Relaxed structures from a DFT study of interstitial Li at the perfect screw dislocation in InP (F-43m)

They can include metastable forms and reference structures, such as a clean host or a free molecule. Learned potentials proposed many of the starting structures, and made any amorphous part.

The defect in the dipole's cell (In288LiP288, charge +1), relaxed in r2SCAN:
577
Lattice="22.1075 -20.4519 2.0873 21.4886 20.4519 -2.0897 0 0 16.707" pbc="T T T"
In 31.321 10.65 -1.02
P 14.401 9.72 -0.801
P 28.897 9.852 -0.794
In 14.393 7.162 -0.707
P 26.49 6.431 -0.605
P 21.65 9.804 -0.571
In 16.807 10.587 -0.639
In 24.058 10.678 -0.612
P 16.807 13.145 -0.607
In 26.462 14.11 -0.637
P 19.252 6.375 -0.546
In 21.657 7.248 -0.524
P 24.053 13.235 -0.54
In 19.212 14.019 -0.511
In 19.28 3.823 -0.386
P 19.191 16.574 -0.347
In 21.59 17.46 -0.325
In 42.384 0.418 0.027
P 21.502 20.006 -0.023
In 6.025 0.498 0.106
In 31.273 0.534 0.243
P 26.751 -3.8 0.408
In 14.7 -3.074 0.411
P 5.918 3.036 0.416
In 29.161 -2.925 0.507
In 37.434 3.758 0.465
P 12.348 -4.045 0.738
P 35.031 2.828 0.665
In 8.327 3.847 0.678
In 12.287 -6.562 0.819
P 8.33 6.415 0.782
P 31.632 -7.218 0.856
In 32.549 7.257 0.947
P 10.751 9.775 1.016
P 32.551 9.81 1.038
In 10.748 7.209 1.129
P 9.839 -7.246 1.185
In 34.03 -6.375 1.229
P 30.12 6.486 1.245
In 13.174 10.583 1.245
P 33.995 -3.774 1.325
In 30.11 3.955 1.33
In 27.691 10.705 1.328
P 13.231 2.889 1.377
P 15.617 6.336 1.417
P 27.698 13.265 1.416
P 11.151 -0.613 1.519
In 18.026 7.2 1.527
In 25.278 7.284 1.49
P 18.021 9.758 1.464
P 25.28 9.84 1.464
In 20.429 10.63 1.52
In 15.584 13.997 1.465
P 4.945 -3.784 1.644
In 36.438 -3.034 1.631
In 7.343 -2.875 1.565
P 27.736 3.011 1.62
In 15.628 3.778 1.58
P 22.875 6.406 1.57
P 20.42 13.187 1.576
In 22.826 14.062 1.569
P 20.494 2.965 1.733
In 22.89 3.85 1.726
P 22.794 16.615 1.746
P 36.265 -0.485 1.974
In 13.46 0.382 2.001
In 27.7 0.447 1.965
P 18.2 -0.467 2.108
P 25.332 -0.421 2.056
In 20.59 0.421 2.054
In 38.707 0.386 2.09
In 2.39 0.456 2.083
P 7.238 -0.355 2.172
P 20.809 -17.487 2.406
In 23.212 -16.599 2.413
P 23.099 -3.838 2.388
In 18.282 -3.015 2.383
In 25.498 -2.956 2.443
P 15.884 -3.892 2.525
P 38.661 2.923 2.516
In 4.72 3.876 2.522
P 23.183 -14.045 2.564
In 18.34 -13.256 2.609
In 25.592 -13.176 2.643
In 20.74 -9.824 2.614
P 20.728 -7.266 2.558
In 23.134 -6.392 2.566
P 15.925 -14.132 2.717
P 18.33 -10.698 2.669
P 25.59 -10.615 2.67
P 28.004 -7.181 2.72
In 15.896 -6.445 2.666
P 30.461 -3.759 2.704
In 11.038 -3.018 2.697
In 27.998 -9.742 2.812
P 9.553 3.124 2.838
In 13.491 -9.848 2.891
P 13.491 -7.297 2.923
In 30.425 -6.338 2.903
In 33.796 3.784 2.855
P 33.788 6.348 2.962
In 9.486 0.588 3.088
In 31.27 0.598 3.192
In 31.328 10.68 3.165
P 35.287 -7.31 3.293
In 8.628 -6.328 3.319
P 11.985 6.345 3.269
P 31.356 3.129 3.386
In 11.989 3.773 3.391
In 28.903 7.292 3.383
P 14.384 9.759 3.38
P 28.91 9.849 3.391
P 8.665 -3.756 3.516
In 32.835 -3.036 3.516
In 14.394 7.195 3.472
In 16.799 10.602 3.536
In 26.461 14.097 3.535
P 19.244 6.356 3.632
P 26.497 6.437 3.57
P 21.648 9.793 3.606
In 24.055 10.667 3.566
P 16.792 13.163 3.567
P 24.052 13.223 3.635
P 37.683 -3.897 3.691
P 16.853 2.919 3.717
In 26.514 3.884 3.698
In 21.649 7.236 3.652
In 19.201 14.03 3.667
In 3.706 -2.951 3.779
In 40.084 -3.02 3.835
P 24.118 3.004 3.825
In 19.26 3.799 3.795
P 19.17 16.587 3.833
In 21.573 17.47 3.858
P 29.024 -0.366 4.047
P 40.004 -0.47 4.113
In 16.894 0.382 4.133
In 24.176 0.458 4.131
P 14.457 -0.487 4.247
P 3.537 -0.417 4.164
P 21.803 -0.444 4.154
In 35.272 0.386 4.218
In 42.397 0.419 4.164
In 5.909 0.456 4.248
P 21.466 20.017 4.165
P 24.427 -17.451 4.483
In 19.583 -16.648 4.52
P 19.497 -3.874 4.48
In 21.894 -2.99 4.457
In 19.521 -6.427 4.643
P 26.739 -3.787 4.58
In 14.634 -3.032 4.587
P 5.943 3.018 4.596
P 19.557 -14.091 4.681
P 26.803 -14.021 4.738
In 21.966 -13.211 4.66
P 21.957 -10.653 4.705
In 24.368 -9.781 4.745
P 17.118 -7.301 4.738
P 24.359 -7.221 4.674
In 29.136 -2.891 4.657
P 32.966 -0.624 4.693
In 37.439 3.783 4.654
In 14.719 -13.274 4.842
In 17.124 -9.854 4.771
In 26.768 -6.348 4.774
In 29.211 -13.172 4.924
P 14.718 -10.724 4.931
P 29.209 -10.616 4.917
P 12.194 -3.775 4.888
P 35.038 2.889 4.858
In 8.326 3.962 4.9
P 31.636 -7.253 5.034
In 12.232 -6.367 4.99
P 8.316 6.495 4.973
In 32.547 7.221 5.097
In 31.63 -9.814 5.15
P 10.752 9.788 5.196
P 32.549 9.783 5.203
In 10.755 7.224 5.305
P 9.833 -7.209 5.37
In 34.084 -6.575 5.396
P 30.129 6.423 5.44
P 34.149 -4.054 5.474
In 30.112 3.865 5.544
In 13.174 10.587 5.463
In 27.683 10.696 5.502
P 13.213 2.826 5.588
P 15.609 6.314 5.588
P 18.019 9.754 5.633
P 25.275 9.829 5.642
P 27.68 13.251 5.597
In 7.367 -2.923 5.716
P 22.872 6.404 5.747
In 18.018 7.192 5.7
In 25.277 7.272 5.668
In 20.427 10.629 5.692
P 20.424 13.188 5.744
In 15.585 13.985 5.661
In 22.832 14.067 5.739
P 4.955 -3.802 5.814
In 36.501 -3.082 5.805
P 27.713 3.037 5.803
In 15.613 3.748 5.766
P 20.499 2.965 5.906
In 22.898 3.851 5.897
P 22.808 16.623 5.911
In 9.462 0.551 6.04
In 27.793 0.498 6.1
P 18.193 -0.481 6.204
P 36.574 -0.538 6.173
P 25.404 -0.402 6.232
In 20.574 0.417 6.193
P 7.123 -0.417 6.299
In 38.908 0.4 6.27
In 2.373 0.455 6.296
In 13.355 0.344 6.434
In 18.267 -3.024 6.541
P 20.808 -17.489 6.58
In 23.209 -16.606 6.585
P 23.113 -3.829 6.575
In 25.512 -2.94 6.628
P 23.185 -14.051 6.739
P 20.733 -7.26 6.742
In 23.141 -6.386 6.747
P 15.871 -3.909 6.656
P 38.689 2.925 6.685
In 4.714 3.875 6.674
In 18.343 -13.245 6.788
In 25.592 -13.178 6.821
P 25.583 -10.621 6.846
In 20.743 -9.817 6.795
In 15.891 -6.462 6.824
P 30.408 -3.806 6.842
P 15.932 -14.113 6.907
P 18.334 -10.688 6.853
P 27.987 -7.209 6.889
P 32.963 -0.63 6.947
In 13.482 -9.861 7.024
In 27.996 -9.769 6.984
P 13.477 -7.306 7.019
P 9.542 2.985 6.968
In 33.754 3.787 7.037
In 30.402 -6.368 7.065
In 11.042 -3.128 7.13
P 33.771 6.35 7.139
In 31.321 10.645 7.335
In 32.835 -3.15 7.433
P 11.97 6.338 7.441
In 8.605 -6.349 7.513
In 11.94 3.772 7.542
In 28.895 7.29 7.54
P 35.279 -7.307 7.55
P 11.151 -0.613 7.611
P 31.345 3.008 7.609
In 14.393 7.162 7.647
P 14.4 9.718 7.556
P 28.9 9.84 7.563
P 8.614 -3.793 7.732
In 16.807 10.586 7.714
In 24.058 10.677 7.74
P 16.807 13.144 7.747
In 26.462 14.108 7.715
P 19.252 6.374 7.808
P 26.494 6.427 7.751
In 21.658 7.247 7.829
P 21.65 9.803 7.782
P 24.052 13.234 7.813
In 19.211 14.019 7.842
P 37.675 -3.911 7.913
In 3.722 -2.937 7.946
P 16.886 2.932 7.897
In 26.507 3.873 7.904
In 40.072 -3.027 8.032
P 24.108 3.001 8.005
In 19.281 3.822 7.967
P 19.191 16.574 8.006
In 21.59 17.46 8.028
In 35.163 0.346 8.132
P 3.624 -0.399 8.338
P 21.767 -0.437 8.322
P 28.89 -0.428 8.261
In 17.1 0.405 8.306
In 24.158 0.453 8.279
P 21.502 20.006 8.329
P 14.77 -0.534 8.399
P 39.999 -0.482 8.371
In 42.382 0.418 8.38
In 31.218 0.553 8.406
In 6.025 0.498 8.46
In 21.875 -2.984 8.628
P 24.417 -17.449 8.663
In 19.598 -16.632 8.699
P 19.475 -3.866 8.652
In 21.973 -13.209 8.834
In 19.507 -6.422 8.819
P 26.745 -3.806 8.76
In 14.699 -3.075 8.765
P 5.918 3.036 8.77
In 37.417 3.75 8.809
P 19.565 -14.082 8.856
P 26.806 -14.019 8.916
P 21.961 -10.654 8.881
In 17.108 -9.849 8.95
In 24.369 -9.784 8.924
P 17.099 -7.291 8.917
P 24.359 -7.228 8.852
In 26.768 -6.362 8.95
In 29.155 -2.937 8.851
In 14.702 -13.256 9.019
P 35.012 2.823 8.991
In 8.327 3.847 9.032
In 29.208 -13.15 9.135
P 14.69 -10.694 9.107
P 29.214 -10.594 9.106
P 12.348 -4.047 9.092
P 8.33 6.415 9.136
P 31.632 -7.222 9.209
In 12.286 -6.564 9.174
In 31.641 -9.793 9.332
In 32.556 7.231 9.276
P 10.75 9.776 9.37
P 32.552 9.79 9.387
P 9.839 -7.25 9.54
In 10.748 7.209 9.483
In 34.031 -6.386 9.58
P 30.123 6.48 9.617
In 13.173 10.584 9.601
P 34.001 -3.787 9.668
P 13.231 2.889 9.73
In 30.116 3.948 9.691
In 27.691 10.705 9.677
P 15.617 6.336 9.771
In 25.278 7.283 9.841
P 18.021 9.758 9.818
P 25.28 9.839 9.817
P 27.697 13.265 9.768
In 15.585 13.994 9.819
In 7.342 -2.875 9.918
P 11.151 -0.614 9.873
In 15.628 3.777 9.933
P 22.875 6.405 9.924
In 18.026 7.2 9.88
In 20.429 10.63 9.872
P 20.42 13.187 9.929
In 22.826 14.062 9.921
P 4.945 -3.785 9.997
In 36.441 -3.043 9.983
P 27.739 3.01 9.986
P 20.495 2.964 10.087
In 22.891 3.85 10.078
P 22.794 16.615 10.099
P 36.266 -0.493 10.314
In 27.692 0.448 10.329
P 25.326 -0.423 10.41
In 13.46 0.381 10.355
In 20.591 0.42 10.411
In 38.706 0.384 10.44
In 2.39 0.456 10.437
P 18.201 -0.468 10.463
P 7.239 -0.355 10.526
P 23.097 -3.841 10.741
In 18.282 -3.017 10.737
P 20.805 -17.487 10.765
In 23.208 -16.6 10.77
In 25.496 -2.959 10.798
P 23.182 -14.046 10.919
P 20.725 -7.269 10.911
In 23.131 -6.394 10.919
P 15.884 -3.895 10.879
P 38.638 2.92 10.871
In 4.72 3.877 10.876
In 18.333 -13.26 10.96
In 25.591 -13.178 10.998
P 18.326 -10.702 11.022
P 25.588 -10.617 11.024
In 20.736 -9.826 10.967
In 15.894 -6.449 11.019
P 15.919 -14.139 11.067
P 28 -7.184 11.073
P 30.448 -3.766 11.055
In 11.038 -3.018 11.05
In 13.488 -9.856 11.241
In 27.996 -9.745 11.166
P 9.554 3.124 11.192
In 33.788 3.771 11.18
P 13.49 -7.304 11.277
In 30.421 -6.346 11.256
In 31.257 0.491 11.335
P 33.784 6.334 11.309
In 9.486 0.589 11.442
In 31.331 10.677 11.509
P 11.985 6.346 11.623
P 35.285 -7.308 11.651
In 8.627 -6.328 11.671
In 11.989 3.773 11.744
In 28.895 7.306 11.73
P 14.384 9.761 11.735
P 28.908 9.859 11.744
In 32.826 -3.072 11.848
P 31.354 3.054 11.765
In 14.394 7.196 11.827
P 8.665 -3.756 11.87
P 26.495 6.439 11.925
In 16.8 10.602 11.89
In 24.054 10.668 11.918
P 16.793 13.163 11.922
In 26.46 14.099 11.887
P 37.685 -3.9 12.046
P 19.243 6.356 11.985
In 21.648 7.237 12.004
P 21.647 9.793 11.959
P 24.052 13.224 11.988
In 19.202 14.03 12.021
In 3.706 -2.951 12.132
P 16.853 2.918 12.07
In 19.26 3.799 12.147
In 26.507 3.886 12.051
In 40.086 -3.022 12.189
P 24.114 3.002 12.18
P 19.171 16.587 12.188
In 21.574 17.47 12.212
P 29.039 -0.368 12.395
P 40.004 -0.471 12.464
P 3.537 -0.417 12.517
P 21.808 -0.444 12.511
In 16.894 0.381 12.487
In 42.399 0.418 12.516
In 24.183 0.456 12.492
P 21.466 20.016 12.518
P 14.457 -0.488 12.601
In 35.291 0.354 12.562
In 5.909 0.456 12.601
P 24.427 -17.451 12.837
P 19.497 -3.875 12.834
In 21.894 -2.99 12.812
In 19.567 -16.651 12.876
P 26.735 -3.791 12.934
In 14.634 -3.032 12.94
P 5.944 3.018 12.949
P 19.551 -14.094 13.033
In 21.961 -13.214 13.013
P 24.357 -7.223 13.027
In 19.52 -6.429 12.997
In 29.129 -2.89 13.011
P 32.957 -0.629 13.035
In 37.42 3.77 13.019
P 26.803 -14.021 13.092
P 21.954 -10.656 13.058
In 17.121 -9.859 13.124
In 24.365 -9.783 13.099
P 17.116 -7.304 13.091
In 26.766 -6.351 13.128
In 14.716 -13.283 13.19
P 12.194 -3.776 13.241
P 34.989 2.876 13.231
In 29.212 -13.171 13.278
P 14.714 -10.731 13.284
P 29.209 -10.615 13.271
In 12.232 -6.368 13.342
In 8.327 3.963 13.254
P 8.317 6.497 13.326
P 31.635 -7.25 13.389
In 32.55 7.23 13.433
In 31.63 -9.812 13.505
P 10.753 9.79 13.55
P 32.549 9.788 13.553
P 9.834 -7.211 13.72
In 10.755 7.226 13.658
In 34.081 -6.564 13.75
P 34.142 -4.036 13.829
Li 32.408 1.761 13.841
P 30.129 6.449 13.789
In 13.172 10.594 13.816
P 13.213 2.827 13.942
In 30.074 3.908 13.893
P 15.609 6.314 13.941
In 27.679 10.705 13.853
P 27.678 13.258 13.95
In 25.272 7.276 14.02
P 18.019 9.754 13.986
P 25.274 9.832 13.995
In 20.428 10.629 14.045
In 15.584 13.987 14.015
In 7.367 -2.922 14.069
In 15.613 3.748 14.119
P 22.869 6.405 14.1
In 18.018 7.193 14.054
P 20.425 13.188 14.098
In 22.833 14.067 14.093
P 4.954 -3.801 14.167
In 36.505 -3.082 14.159
P 27.702 3.036 14.16
In 22.893 3.853 14.249
P 20.496 2.964 14.259
P 22.808 16.623 14.265
In 9.462 0.551 14.393
P 36.58 -0.539 14.533
In 20.575 0.417 14.548
In 27.827 0.496 14.465
P 18.194 -0.48 14.558
P 25.427 -0.396 14.588
In 38.916 0.397 14.624
In 2.374 0.455 14.649
P 7.122 -0.416 14.653
In 13.354 0.344 14.787
P 20.804 -17.49 14.931
In 23.206 -16.606 14.937
P 23.116 -3.828 14.929
In 18.267 -3.023 14.894
P 15.872 -3.908 15.01
In 25.515 -2.937 14.984
P 38.686 2.922 15.041
In 4.715 3.876 15.026
P 23.184 -14.051 15.092
In 18.337 -13.252 15.14
In 20.741 -9.819 15.148
P 20.734 -7.261 15.095
In 23.141 -6.385 15.101
In 25.592 -13.177 15.175
P 18.331 -10.693 15.207
P 25.584 -10.62 15.199
P 27.988 -7.206 15.244
In 15.892 -6.461 15.177
P 30.407 -3.797 15.198
P 15.922 -14.123 15.261
In 27.996 -9.767 15.338
P 32.957 -0.602 15.315
P 9.543 2.986 15.321
In 13.484 -9.858 15.374
P 13.478 -7.304 15.371
In 30.402 -6.362 15.421
In 11.043 -3.127 15.483
In 33.786 3.895 15.485
P 33.777 6.422 15.503
In 32.831 -3.141 15.796
P 11.97 6.339 15.794
P 35.276 -7.298 15.904
In 8.606 -6.349 15.864
P 31.37 2.988 15.925
In 11.941 3.773 15.896
In 28.886 7.306 15.891
P 11.15 -0.612 15.964
P 8.614 -3.792 16.084
P 37.673 -3.909 16.269
In 3.723 -2.937 16.3
P 16.885 2.933 16.251
In 26.495 3.878 16.258
In 40.073 -3.027 16.387
P 24.101 3.001 16.357
In 35.175 0.35 16.498
P 28.933 -0.412 16.625
In 24.165 0.452 16.63
P 40 -0.483 16.727
P 3.624 -0.399 16.692
P 21.773 -0.436 16.674
In 17.1 0.405 16.658
P 14.769 -0.533 16.752
P 24.418 -17.448 17.013
In 19.597 -16.632 17.05
P 19.477 -3.863 17.006
In 21.877 -2.982 16.982
P 19.564 -14.082 17.209
In 21.972 -13.209 17.187
P 21.961 -10.653 17.234
P 24.362 -7.225 17.206
In 19.511 -6.418 17.173
P 26.806 -14.018 17.269
In 17.116 -9.841 17.304
In 24.37 -9.782 17.277
P 17.102 -7.284 17.27
In 26.771 -6.357 17.304
In 14.724 -13.233 17.377
In 29.209 -13.148 17.488
P 14.696 -10.677 17.461
P 29.215 -10.592 17.46
In 31.641 -9.79 17.686
